DFT results

Sm₅Tl₄ (I4/mmm)
functional: r2SCAN
formation enthalpy: -0.45 eV/atom

AgGa32SiBi16P15 (P2), no spin
functional: r2SCAN+rVV10
formation enthalpy: -0.16 eV/atom

Ga2Al4O9 (P-3c1)
functional: HSE06
formation enthalpy: -2.74 eV/atom

Ir₃S₈ (R3̄)
functional: r2SCAN+rVV10
formation enthalpy: -0.46 eV/atom

BaCd₃Ga (I4mm)
functional: r2SCAN+rVV10
formation enthalpy: -0.36 eV/atom

Ca2Rh3Zn (R-3m)
functional: r2SCAN
formation enthalpy: -0.50 eV/atom

C₃Nb₂V₂ (C2/m)
functional: r2SCAN
formation enthalpy: -0.66 eV/atom

CaRh₆SbSi₃ (P6̄m2)
functional: r2SCAN
formation enthalpy: -0.80 eV/atom